LDA run on Ba₂O₄PbSr in P4/mmm finished: heat of formation = -2.70 eV/atom
LDA run on Hg₅MgS₄Te₂ in P3m1 (remark: doubtful: it includes the strain energy of another functional's geometry) finished: heat of formation = -0.37 eV/atom